With DFT (PBEsol), we obtain for BaSrMg2Ag2 intermetallic in Cmmm, No. 65 a calculated band gap of 0.00 eV.

Calculations on the aluminum gallium nitride AlGaN2 in P3m1, No. 156 (at p = 3 GPa) with HSE06 hybrid DFT yield a calculated smallest direct gap of 4.344 eV.